Formula; Space group; System; Theory; Remark; Principal ¹⁷O hyperfine value (smallest in size) [MHz]; Principal ¹⁷O hyperfine value (middle in size) [MHz]; Principal ¹⁷O hyperfine value (largest in size) [MHz]; Core-polarization part of the isotropic ¹⁷O hyperfine coupling [MHz]
MgO; Fm3̄m; complex of a Li substitutional on Mg and a Mg vacancy defect, charge -1, spin 1, about C2v symmetry, nucleus: O with 6 Mg at 2.09 to 2.15 Å, 2.89 Å from the atom with the most spin, mean of 2 alike; HSE; -; 1.15; 1.17; -9.00; 2.73
monoclinic Ga₂O₃; -; complex of a Mg substitutional on Ga and a Mg substitutional on Ga, charge +1, spin 3/2, on the Ga site with 6 O at a mean 2.00 Å and the Ga site with 6 O at a mean 2.00 Å, about C1 symmetry, nucleus: O with 2 Ga at 1.91 to 2.10 Å and 1 Mg at 2.14 Å, 3.15 Å from the atom with the most spin; HSE; -; 25.4; 26.0; -104; 36.8
ordered Hf₀.₅Zr₀.₅O₂; Pc; Mn substitutional on Hf, polar orthorhombic phase, Hf and Zr in alternate (001) planes, charge -1, spin 2, about C1 symmetry, nucleus: O with 2 Zr at 1.97 to 2.09 Å and 1 Mn at 2.12 Å, 2.12 Å from the atom with the most spin; HSE; -; -10.5; -10.9; -18.5; 2.13
α-quartz SiO₂; P3₂21; complex of a C substitutional on Si and a Zr substitutional on Si, charge -1, spin 1/2, about C1 symmetry, nucleus: O with 1 C at 1.37 Å and 1 Si at 1.62 Å, 1.37 Å from the atom with the most spin; HSE; a lower, rearranged state exists; 9.73; 10.4; -35.6; 10.8
alpha-quartz GeO2; P3121; Mg on Ge's site, charge +2, spin 2, about C1 symmetry, nucleus: O with 1 Ge at 1.80 Å, with the most spin; HSE; "a lower, rearranged state exists; the ground state is unsure"; 14.1; 19.5; -82.7; 32.2
rutile TiO₂; P4₂/mnm; Co substitutional on Ti, charge +2, spin 3/2, about Cs symmetry, nucleus: O with 3 Ti at 1.91 to 2.01 Å, 4.36 Å from the atom with the most spin, mean of 2 alike; HSE; a lower, rearranged state exists; -0.10; -0.15; -3.19; 0.75
monoclinic HfO2; P21/c; Mg on Hf's site next to Si on Hf's site, charge -1, spin 1/2, about C1 symmetry, nucleus: O with 1 Si at 1.72 Å and 1 Hf at 2.20 Å, with the most spin; HSE; this charge is never the stable one; 18.6; 19.1; -244; 75.0
hexagonal La₂O₃; P3̄m1; complex of an Y substitutional on La and the O self-interstitial, charge -1, spin 1/2, about Cs symmetry, nucleus: O with 1 O at 2.09 Å, 1 Y at 2.17 Å and 2 La at 2.39 Å, part of the defect and with the most spin; HSE; this charge is never the stable one; -6.24; -6.78; -263; 73.7
ZrSiO₄; I4₁/amd; complex of an Al substitutional on Si and an O vacancy defect, charge 0, spin 1/2, about Cs symmetry, nucleus: O with 1 Si at 1.63 Å and 2 Zr at 2.07 to 2.28 Å, 5.51 Å from the atom with the most spin; HSE; -; -10.1; -10.2; -12.7; 0.32
bixbyite In₂O₃; Ia3̄; complex of a Ga substitutional on In and a F interstitial defect, charge 0, spin 1/2, on the In site with 6 O at a mean 2.18 Å, about C1 symmetry, nucleus: O with 1 Ga at 1.95 Å and 2 In at 2.24 to 2.32 Å, with the most spin; HSE; -; 74.9; 75.5; -309; 111
wurtzite ZnO; P6₃mc; complex of a Li substitutional on Zn and a Li substitutional on Zn, charge -1, spin 1/2, about C1 symmetry, nucleus: O with 3 Zn at 1.93 to 1.94 Å and 1 Li at 1.95 Å, 3.0 Å from the atom with the most spin; HSE; -; -0.51; -0.68; -18.9; 5.02
m-ZrO₂; -; complex of a Ga substitutional on Zr and a Nb substitutional on Zr, charge +1, spin 1/2, about C1 symmetry, nucleus: O with 1 Ga at 2.15 Å and 2 Zr at 2.27 to 2.31 Å, with the most spin; HSE; a lower, rearranged state exists; 79.6; 81.7; -308; 111